Computed values

[AuBr3(H2O)](aq), square-planar geometry, singlet state / B3LYP-D4/C-PCM with no outer waters / harmonic frequency of the highest-energy normal mode 3739 cm^-1